DFT results

Q: What does r2SCAN+U give for trigonal Cu₂InCrO₄ [P3̄m1] (300 K)?
A: The frequency below which heat is carried in 100 nm grains (50%) is 117 cm-1 and the frequency below which heat is carried in 100 nm grains (90%) is 250 cm-1.

Q: What does PBEsol with spin–orbit coupling give for B20 PtAl [P2₁3]?
A: The phonon energy below which half of the resistivity at 77 K lies is 12 meV.

Q: What does r2SCAN with spin–orbit coupling give for hole transport in orthorhombic MgHg₂Se₂S [Cmc2₁] (remark: The undoped crystal's own electrons and holes change the coefficient by 10 μV/K or more up to 10¹⁸ per cm³ at 900 K, and the second set's often at heavier doping and lower temperature too. Those values hang on the gap, and on giving electrons and holes the same relaxation time. r2SCAN usually makes a gap too narrow. HSE06 gives these bands a gap of 1.21 eV)?
A: The Seebeck coefficient at 300 K (doping 1e+18 per cm³) is 494 μV/K, the Seebeck coefficient at 300 K (doping 1e+19 per cm³) is 304 μV/K, the Seebeck coefficient at 300 K (doping 1e+20 per cm³) is 152 μV/K and the Seebeck coefficient at 300 K (doping 1e+21 per cm³) is 55 μV/K.

Task: estimate the r2SCAN and r2SCAN+rVV10 result for tetragonal Ag₂ScAlTe₄ [I4̄].
Answer: refractive indices for light polarised (across c) 2.779 and refractive indices for light polarised (along c) 2.773